When Zr3TiGe2O12 (space group C2) is calculated with PBE0, the ρ_calc is 5.80 g cm⁻³. When Al4GaN5 (space group P3m1) is calculated with r²SCAN, the ρ_calc is 3.88 g cm⁻³, the E_hull (compound itself excluded from the hull) is 14 meV/atom and the cohesive energy of the solid is 5.54 eV per atom. We ran r2SCAN+rVV10 on InLiI2 (space group R-3m) and found that its ρ_calc is 4.67 g cm⁻³ and its cohesive energy of the solid is 2.67 eV per atom. We ran r²SCAN on Ga3Re (space group Pnma) and found that its ρ_calc is 10.18 g cm⁻³, its cohesive energy of the solid is 4.13 eV per atom and its Fermi-level density of states is 0.253 per eV per atom. We ran GGA-PBEsol on Pb2DyTaO6 (space group R3) and found that its ρ_calc is 9.81 g cm⁻³. When AuPt2Lu (space group I-4m2) is calculated with r²SCAN, the ρ_calc is 18.15 g cm⁻³, the cohesive energy of the solid is 5.71 eV per atom and the Fermi-level density of states is 0.249 per eV per atom. We ran r2SCAN+rVV10 on PdSBrCl (space group P-1) and found that its ρ_calc is 4.49 g cm⁻³ and its cohesive energy of the solid is 3.00 eV per atom. We ran r2SCAN+rVV10 on RbBS8 (space group C2) and found that its ρ_calc is 2.39 g cm⁻³, its E_hull (compound itself excluded from the hull) is 45 meV/atom and its cohesive energy of the solid is 3.56 eV per atom. When NaSrN (space group P4/nmm) is calculated with rev-vdW-DF2, the ρ_calc is 4.01 g cm⁻³ and the E_hull (compound itself excluded from the hull) is 240 meV/atom. We ran r²SCAN on NiTa2H (space group C2/m) and found that its ρ_calc is 14.49 g cm⁻³, its E_hull (compound itself excluded from the hull) is -2 meV/atom, its cohesive energy of the solid is 5.98 eV per atom and its Fermi-level density of states is 0.56 per eV per atom. When TlHBr2 (space group I4/mcm) is calculated with r2SCAN+rVV10, the ρ_calc is 5.65 g cm⁻³, the E_hull (compound itself excluded from the hull) is -8 meV/atom and the cohesive energy of the solid is 2.53 eV per atom. We ran r²SCAN on ZnIr2Ti (space group Fm-3m) and found that its ρ_calc is 14.70 g cm⁻³, its E_hull (compound itself excluded from the hull) is -113 meV/atom, its cohesive energy of the solid is 5.88 eV per atom and its Fermi-level density of states is 0.08 per eV per atom. We ran r²SCAN on Cs2SiF6 (space group Fm-3m) and found that its ρ_calc is 3.86 g cm⁻³, its E_hull (compound itself excluded from the hull) is -87 meV/atom and its cohesive energy of the solid is 4.69 eV per atom. We ran r²SCAN on GaSiP3 (space group Pnma) and found that its ρ_calc is 3.15 g cm⁻³, its E_hull (compound itself excluded from the hull) is 74 meV/atom, its cohesive energy of the solid is 3.76 eV per atom and its Fermi-level density of states is 0.07 per eV per atom. Experimentally, ZnMoO3(TeO3) (orthorhombic, P21212) has a density of 5.3 g/cm³ (directly measured, not from cell). When ZnMoO3(TeO3) (space group R3) is calculated with r²SCAN, the ρ_calc is 4.90 g cm⁻³ and the cohesive energy of the solid is 4.54 eV per atom. We ran r²SCAN on Zn3CuMg2 (space group P63/mmc) and found that its ρ_calc is 5.54 g cm⁻³, its E_hull (compound itself excluded from the hull) is 13 meV/atom, its cohesive energy of the solid is 2.14 eV per atom and its Fermi-level density of states is 0.28 per eV per atom. When ZnRb2S2 (space group Ibam) is calculated with r2SCAN+rVV10, the ρ_calc is 3.54 g cm⁻³, the E_hull (compound itself excluded from the hull) is -49 meV/atom and the cohesive energy of the solid is 3.16 eV per atom. When In2Pt (Fm-3m) is measured, the density is 10.94 g/cm³ (damiaoite, given as specific gravity). When In2Pt (space group Fm-3m) is calculated with r²SCAN, the ρ_calc is 10.73 g cm⁻³ and the Fermi-level density of states is 0.36 per eV per atom. We ran rev-vdW-DF2 on TlCdRaH (space group P4/nmm) and found that its ρ_calc is 8.30 g cm⁻³, its E_hull (compound itself excluded from the hull) is 39 meV/atom and its Fermi-level density of states is 0.49 per eV per atom. We ran r²SCAN on Pb2MgTeO6 (space group R-3) and found that its ρ_calc is 8.61 g cm⁻³, its E_hull (compound itself excluded from the hull) is 2 meV/atom and its cohesive energy of the solid is 4.28 eV per atom. When Ru3UC (space group Pm-3m) is calculated with GGA-PBEsol, the ρ_calc is 13.27 g cm⁻³ and the Fermi-level density of states is 1.58 per eV per atom. In the lab, CsF (Fm-3m) shows a density of 4.64 g/cm³ (single crystal) and a cohesive energy of 171.5 kcal/mol. We ran r²SCAN on rock-salt CsF (space group Fm-3m) and found that its ρ_calc is 4.65 g cm⁻³, its E_hull (compound itself excluded from the hull) is -352 meV/atom and its cohesive energy of the solid is 3.64 eV per atom. As measured, Sc2Se3 (Fddd) has a cohesive energy of 4.91 eV per atom (heats of formation). As measured, Sc2Se3 (Sc2S3 type, orthorhombic, Fddd) has a density of 4.55 g/cm³ (298 K). We ran r²SCAN on Sc2Se3 (space group R3m) and found that its ρ_calc is 4.48 g cm⁻³, its E_hull (compound itself excluded from the hull) is 71 meV/atom and its cohesive energy of the solid is 5.03 eV per atom. When Rh3Zr5S (space group P63/mcm) is calculated with r²SCAN, the ρ_calc is 7.98 g cm⁻³, the E_hull (compound itself excluded from the hull) is 77 meV/atom, the cohesive energy of the solid is 6.23 eV per atom and the Fermi-level density of states is 0.68 per eV per atom. We ran GGA-PBEsol on CaBaAs (space group I4/mmm) and found that its ρ_calc is 4.49 g cm⁻³ and its Fermi-level density of states is 0.25 per eV per atom. When SnBeLiF7 (space group P21/c) is calculated with r2SCAN+rVV10, the ρ_calc is 2.78 g cm⁻³, the E_hull (compound itself excluded from the hull) is 62 meV/atom and the cohesive energy of the solid is 4.55 eV per atom. We ran r²SCAN on LaLi2SiN3 (space group C2/m) and found that its ρ_calc is 4.10 g cm⁻³, its E_hull (compound itself excluded from the hull) is 128 meV/atom and its cohesive energy of the solid is 4.87 eV per atom. When GaCr2Sc (space group I4/mmm) is calculated with r2SCAN+rVV10, the ρ_calc is 5.60 g cm⁻³ and the cohesive energy of the solid is 3.89 eV per atom. We ran r2SCAN+rVV10 on NaLiMg2As2 (space group P-4m2) and found that its ρ_calc is 3.01 g cm⁻³, its E_hull (compound itself excluded from the hull) is 54 meV/atom and its cohesive energy of the solid is 2.86 eV per atom. When ReMgCO6 (space group P-1) is calculated with r²SCAN, the ρ_calc is 3.75 g cm⁻³ and the cohesive energy of the solid is 5.70 eV per atom. Experiment gives Nb2Sr2O7 (Cmc21) a density of 5.1 g/cm³ (X-ray density). We ran DFT-LDA on layered perovskite Nb2Sr2O7 (space group Cmc21) and found that its ρ_calc is 5.38 g cm⁻³. We ran r²SCAN on PdK2IF3 (space group Amm2) and found that its ρ_calc is 4.07 g cm⁻³, its E_hull (compound itself excluded from the hull) is 54 meV/atom and its cohesive energy of the solid is 3.42 eV per atom.